First-principles data

[GGA-PBEsol] NbV2 [Fd-3m, No. 227]: Poisson's ratio (Voigt–Reuss–Hill average) = 0.431, longitudinal wave speed cL in a polycrystal = 5.696 km s⁻¹, vt (polycrystal) = 1.981 km s⁻¹, ΘD (elastic) = 273.5 K
[GGA-PBEsol] Al3PAs2 [P3m1], +1.6% biaxial strain in the (0001) plane: average volume per atom = 22.6 Å^3/atom
[HSE] Ba3BeN2Se [P4/mmm, No. 123]: computed lowest direct band-gap energy E_dir = 0.828 eV
[r²SCAN] Cd4Hg2S3TeSe2 [Cm], -3.6% biaxial strain in the (001) plane: longest Te–neighbour distance in the first coordination sphere = 2.792 angstrom, (001) out-of-plane strain = 3.227 %
[r²SCAN] ScInN2 [C2/m, No. 12], +2.4% uniaxial strain along [001]: longest N–neighbour distance in the first coordination sphere = 2.406 angstrom, avg. transverse strain εT = -0.542 %
[LDA] GaB2N2P [P3m1, No. 156]: enthalpy of formation = -0.36 eV/atom
[r²SCAN] CaCdBi2S4Br2 [C2/m]: static relative permittivity = 31.7
[LDA] Rb2PdF2Br2 [Pmm2, No. 25] (remark: doubtful: it includes the strain energy of another functional's geometry): enthalpy of formation = -1.85 eV/atom